Simulation summary

Crystal, Space group, System, Method, Result
ordered GaTa0.25Nb0.75O4, C2, -, PBEsol, E_f -2.46 eV/atom
wolframite InNbO4, -, "Sr substitutional on Nb (Sr(Nb)), sublattice concentration 1/4", AM05, total spin moment per cell 3 μB; largest local magnetic moment (spin contribution) 0.536 μB
ordered Ba1.5Ca0.5CoNaN, Fmmm, -, HSE06, calculated band-gap energy 0.00 eV
WPt14Pd, P4/mmm, "neutral Pt vacancy (site 1 of 5), 32-atom cell", PBEsol, electronic density of states near the Fermi level (within about 0.4 eV) 1.202 states/eV per atom
ordered In0.25Ga0.75Se0.75S0.25, -, 2D sheet, HSEsol, electron affinity χ 3.85 eV
Cu2HgSiS2Te2, C2, "Ag substitutional on Cu (Ag(Cu)), sublattice concentration 1/8", M05, calculated widest gap in the density of states around EF 2.000 eV; calculated electronic gap between occupied and empty levels 2.000 eV
LuLi2Ag3, P-3m1, -, HSE06, electronic density of states near the Fermi level (within about 0.4 eV) 0.419 states/eV per atom
Zn2Sn2NAs3, C2, "In substitutional on Zn (In(Zn)), sublattice concentration 1/8", HSE06, calculated electronic gap between occupied and empty levels 0.000 eV